Ba4CaAg [P4/mmm, tetragonal] | DFT-r2SCAN | product of resistivity and electron mean free path along the least favourable axis 205 ×10⁻¹⁶ Ω m²
LiBa2Pt [R3m] | r2SCAN+rVV10 | product of resistivity and electron mean free path along the least favourable axis 285 ×10⁻¹⁶ Ω m²
BaSrCa2 [Cm, monoclinic] | DFT-r2SCAN | product of resistivity and electron mean free path along the least favourable axis 135 ×10⁻¹⁶ Ω m² | transport spin polarization 22 %
Sr8MgAl2 [Immm] | DFT-r2SCAN | product of resistivity and electron mean free path along the least favourable axis 62.5 ×10⁻¹⁶ Ω m²
Zr2CuSi [P21/m, monoclinic] | DFT-r2SCAN | product of resistivity and electron mean free path along the least favourable axis 46.8 ×10⁻¹⁶ Ω m²
SrCa2Al2 [C2/m, monoclinic] | DFT-r2SCAN | product of resistivity and electron mean free path along the least favourable axis 43.3 ×10⁻¹⁶ Ω m²
Ba2Ti2Fe2As4O [I4/mmm, tetragonal] | DFT-r2SCAN | product of resistivity and electron mean free path along the least favourable axis 251 ×10⁻¹⁶ Ω m² | transport spin polarization 26 %
Y2ScZnC [P4/mmm] | DFT-r2SCAN | product of resistivity and electron mean free path along the least favourable axis 52.8 ×10⁻¹⁶ Ω m²
BaLa2Ir [R3m, rhombohedral] | DFT-r2SCAN | product of resistivity and electron mean free path along the least favourable axis 92.6 ×10⁻¹⁶ Ω m²
Ca4SnP [P4/mmm, tetragonal] | DFT-r2SCAN | product of resistivity and electron mean free path along the least favourable axis 105 ×10⁻¹⁶ Ω m²
Ba2IrGe [Cm, monoclinic] | r2SCAN+rVV10 | product of resistivity and electron mean free path along the least favourable axis 212 ×10⁻¹⁶ Ω m²
Sr2CuSi [Amm2] | DFT-r2SCAN | product of resistivity and electron mean free path along the least favourable axis 141 ×10⁻¹⁶ Ω m²